Computed values

PdPtBi [C2/m, #12] was studied in DFT-r2SCAN, where its real relative permittivity (n² − k²) at 633 nm equals -10 and its imaginary relative permittivity (2nk) at 633 nm equals 21.

Cs2NaSmI6 [Fm-3m, #225] was studied in r²SCAN+rVV10, where its mean atomic volume equals 45.4 Å³ per atom.

Within DFT-r2SCAN, Ti3Ru4Al [Pmmm, #47] is found to have an enthalpy of formation of -0.85 eV per atom.

Within r²SCAN+U, Sr3Fe3SbSi2O14 [P321] is found to have a hole effective mass in the ab plane of 5.2 m0 and a c-axis hole mass mh,c of 4.0 m0.

Within r²SCAN+rVV10, BaMg2MnTe4 [Cmcm, #63] is found to have an effective mass of electrons along the crystallographic a axis of 0.50 m0, an electron effective mass me* along the c direction of 1.3 m0 and an effective electron mass in the b direction of 2.2 m0.

YRu4Si2 [P4_2/mnm, #136] was studied in DFT-r2SCAN, where its electric field gradient Vzz at Si equals 2.22 ×10²¹ V/m² and its silicon electric field gradient (EFG) asymmetry parameter equals 0.82.

193Ir Mössbauer spectroscopy of Ho5Ir3 [P6_3/mcm, #193] was studied in DFT-r2SCAN, where its isomer shift at Ir nuclei with respect to a metallic Ir absorber equals 2.38 mm/s.

Within r²SCAN+rVV10, ZnIn2TeSe3 [P1] is found to have an incompressibility of 36 GPa.

SmNiSb [F-43m, #216] was studied in r²SCAN shifted to the HSE06 gap (remark: 4f levels left out), where its long-wavelength limit of the optical refractive index n∞ equals 4.06, its ε∞ equals 16.5, its index of refraction n for 589 nm light equals 4.31, its direct absorption edge (α = 1 μm⁻¹) equals 1.53 eV, its calculated onset energy in excess of the band gap Eg equals 1.02 eV and its direct absorption edge (α = 10 μm⁻¹) equals 1.57 eV.

FrCuCm2S4 [Cmcm, #63] was studied in r²SCAN+rVV10, where its S 3p-band center vs. VBM (occupied states) equals -2.88 eV.

Within DFT-r2SCAN, FeCu2Al3 [P4/mmm, #123] is found to have a shear elastic modulus of 90.3 GPa, an E-modulus of 222 GPa, a Poisson ratio of 0.23, a ρ_calc of 5.86 g/cc, a bulk modulus of 135 GPa and an elastic anisotropy (universal index) of 0.83.

Within DFT-r2SCAN, CoNiIr [Cmcm] is found to have a total magnetic moment per atom of 1.14 μ_B/atom.